{"formula": "monoclinic AlAs₃In₂", "sg": "#8", "case": "Imm2 order", "xc": "PBE", "volume [Å³ per atom]": 27.4}
{"formula": "tin(IV) sulfide", "case": "two-dimensional (2D) nanosheet", "xc": "PBE", "electron affinity [eV]": 5.24}
{"formula": "rhombohedral Co₃NiSi₄", "sg": "#146", "xc": "PET-OMat-S (machine-learned potential)", "energy of formation [eV per atom]": -0.57}
{"formula": "trigonal IrRu₆", "sg": "#164", "case": "at 1.5 GPa", "xc": "PBEsol", "change in volume [%]": -0.412}
{"formula": "MgSn5O6", "sg": "Cm", "case": "at 6 GPa", "xc": "r²SCAN+D3(BJ)", "volume [Å³ per atom]": 15.1}
{"formula": "rhombohedral Cd₃Mg₄O₇", "sg": "#166", "xc": "r2SCAN", "calculated smallest direct gap [eV]": 1.217}
{"formula": "tetragonal GeN₈Si₅", "sg": "#82", "case": "+1.6% biaxial strain in the (001) plane", "xc": "PBE", "strain normal to the (001) plane [%]": -1.656}
{"formula": "monoclinic AsGaNSb", "sg": "#6", "xc": "PBE+D3", "density of states within about 0.4 eV of the Fermi level [states/eV per atom]": 0.213}
{"formula": "rhombohedral Li₂O₆SbTa", "sg": "#146", "xc": "LDA", "remark": "without LO-TO splitting", "top optical phonon [cm⁻¹]": 863}
{"formula": "rhombohedral AgLaO₂", "sg": "#166", "xc": "r2SCAN", "remark": "doubtful", "hole mass (harmonic mean over directions) [m_e]": 2.721}
{"formula": "monoclinic O₄SiSn", "sg": "#4", "xc": "r²SCAN+D3(BJ)", "calculated band gap [eV]": 3.72}
{"formula": "gamma′-tetracobalt nitride", "xc": "SevenNet-l3i5 (machine-learned potential)", "shear modulus (Hill average) [GPa]": 46.46, "Young's modulus (Hill average) [GPa]": 129.6, "elastic constant C11 [GPa]": 268.6, "elastic constant C12 [GPa]": 171.7, "elastic constant C44 [GPa]": 45.20}
{"formula": "CdZn3S3Se", "sg": "Cm", "case": "+0.8% biaxial strain in the (001) plane", "xc": "r2SCAN", "calculated smallest direct gap [eV]": 2.073}
{"formula": "tetragonal GaS₂Se₂V", "sg": "#115", "case": "-4.5% biaxial strain in the (001) plane", "xc": "PBE+D3(BJ)", "lattice constant a [Å]": 3.369, "lattice constant c [Å]": 11.71, "density [g/cm³]": 4.282, "mean distance to the nearest neighbour [Å]": 2.293, "shortest distance from Ga to its first shell of neighbours [Å]": 2.384, "longest distance from Ga to its first shell of neighbours [Å]": 2.384}
{"formula": "MnSe", "sg": "Fm-3m", "case": "at 3 GPa", "xc": "PBEsol", "elastic constant C12 [GPa]": 18.34, "elastic constant C44 [GPa]": 26.51, "largest spin moment on one atom [μB]": 3.921, "Poisson's ratio (Hill average)": 0.249, "longitudinal speed of sound in a polycrystal [km/s]": 4.343, "transverse speed of sound in a polycrystal [km/s]": 2.509}
{"formula": "tetragonal Cd₂SeTe", "sg": "#99", "xc": "PBE", "remark": "doubtful: it includes the strain energy of another functional's geometry", "energy of formation [eV per atom]": -0.37}
{"formula": "TiVO4", "case": "sheet, -0.75% uniaxial strain in its plane, at right angles to a shortest lattice vector", "xc": "PBEsol", "net moment [μB per atom]": 0.17}
{"formula": "orthorhombic HfNb₂O₉Pb₃", "sg": "#65", "case": "-0.5% biaxial strain in the (001) plane", "xc": "WC", "volume [Å³ per atom]": 13.5}
{"formula": "hexagonal Mo₃N₇W₄", "sg": "#187", "case": "P-6m2 order with 7% unlike pairs", "xc": "PBE", "remark": "doubtful: it includes the strain energy of another functional's geometry", "energy relative to the P-6m2 order with 21% unlike pairs [meV/atom]": 13.00}
{"formula": "In3GaP4", "sg": "P-43m", "xc": "PET-MAD-S 1.6 (machine-learned potential)", "volume [Å³ per atom]": 24.2}
{"formula": "rock-salt yttrium monoantimonide", "xc": "PBEsol", "density of states within about 0.2 eV of the Fermi level [states/eV per atom]": 0.149, "melting point [K]": 2219, "mean Fermi velocity [10⁵ m/s]": 7.474, "experiment": "melting point = 2310 °C (cubic)"}
{"formula": "metacinnabar (mercuric sulfide)", "xc": "PBE", "density [g/cm³]": 7.134, "mean distance to the nearest neighbour [Å]": 2.601, "lattice constant a [Å]": 6.006, "mean distance from the Hg site to its 4 nearest neighbours [Å]": 2.601, "experiment": "density = 7.73 g/cm³ (β (black), powder), a = 5.852 Å (sphalerite, 298 K)"}
{"formula": "rhombohedral Pd₄Pt", "sg": "#166", "case": "+2% uniaxial strain along [0001], other dimensions held", "xc": "r2SCAN", "density of states within about 0.2 eV of the Fermi level [states/eV per atom]": 1.884}
{"formula": "In2GaAlO6", "sg": "P-6m2", "case": "+3% biaxial strain in the (11-20) plane, other dimensions held", "xc": "SevenNet-l3i5+D3(BJ) (machine-learned potential)", "energy relative to the unstrained cell [meV/atom]": 23.91, "mean in-plane stress, positive in tension [GPa]": 10.52}